Calculations on K2PdTe2(100) surface [Immm, no. 71] (12.0 Å thick) with PBEsol yield a work function of 3.42 eV.
With optB88-vdW, we obtain for Pd2Ni(100) surface [I4/mmm, no. 139] (4.1 Å thick) a work function of 4.75 eV.
With r2SCAN+rVV10, we obtain for RuCu(11-20) surface [P-6m2, no. 187] (7.8 Å thick) a work function of 4.55 eV.
Calculations on Ca4PdIn(110) surface [C2/c, no. 15] (14.5 Å thick) with PBEsol yield a work function of 3.28 eV.
With r2SCAN, we obtain for VMnFeCo(110) surface [F-43m, no. 216] (8.0 Å thick) (remark: doubtful) a work function of 4.74 eV.
Calculations on YMnFeSi2(100) surface [I-4m2, no. 119] (3.8 Å thick) with r2SCAN+SOC (remark: doubtful) yield a work function of 3.77 eV.
Calculations on the (100) surface of CoPt5 [Cmmm] (7.7 Å film) with r2SCAN yield a work function of 5.42 eV.
With r2SCAN, we obtain for the (11-20) surface of Ga4BP4Sb [R3m] (5.7 Å film) a work function of 4.74 eV.